* MFM-300(Sc) (C16H8O10Sc2): r2SCAN+rVV10 bulk modulus divided by modulus of rigidity 3.84, longitudinal sound velocity v_L 7.09 km/s, v_t 3.12 km/s, average speed of sound 3.52 km/s, Debye temperature T_D 383 K, lower limit of lattice thermal conductivity 0.99 W/(m K)
* CPTiV (P-6m2, No. 187): DFT (r2SCAN) reflectance trough wavelength 430 nm, minimum reflectance of the dip 43 %
* CN2Ti6 (P4_2/mnm, No. 136): DFT (r2SCAN) 3d-projected local density of states at the Fermi level per eV per titanium atom 0.65, 2p-projected local density of states at the Fermi level per eV per carbon atom 0.051, 2p-projected local density of states at the Fermi level per eV per nitrogen atom 0.042
* Ti2Bi (I4/mmm): DFT (r2SCAN) magnetization M 0.0 Bohr magnetons per atom
* Mg2Ni9V (P4/mmm, No. 123): DFT (r2SCAN) L* (CIELAB colour) 87, a* coordinate in CIELAB color space 0.00, yellowness (b*) 2, CIELAB chroma 2
* Au2CuIn3Sc3 (P-62m, No. 189): DFT (r2SCAN) 3d-projected local density of states at the Fermi level per eV per scandium atom 0.39, 3d-projected local density of states at the Fermi level per eV per copper atom 0.040, 5d-projected local density of states at the Fermi level per eV per gold atom 0.046, 5s-projected local density of states at the Fermi level per eV per indium atom 0.023, 5p-projected local density of states at the Fermi level per eV per indium atom 0.13
* CdCsI3 (C2/m, No. 12): r2SCAN+rVV10 shortest Cd–I bond length 2.74 angstrom, shortest Cs–I bond length 3.87 angstrom
* AgLi3Np2S6 (C2/m, No. 12): DFT (r2SCAN) shortest Li–S bond length 2.51 angstrom, shortest Np–S bond length 2.55 angstrom, shortest Ag–S bond length 2.75 angstrom
* BC2F2LiO4 (Cmcm, No. 63): DFT (r2SCAN) theoretical electronic band gap 4.2 eV
* AgSnTm (P6_3mc, No. 186): DFT (r2SCAN) L* (CIELAB colour) 80, a* coordinate in CIELAB color space -1, yellowness (b*) 8, CIELAB chroma 8
* In2Sr8Zn (C2/m, No. 12): DFT (r2SCAN) cell volume per atom 41 Å3/atom
* Y6RhP2S3 (C2/m): DFT (r2SCAN) absorption cross section per unit volume of a small sphere in water from 400 to 700 nm 17 μm²/μm³, absorption cross section per unit volume of a small sphere in water from 700 to 1350 nm 14 μm²/μm³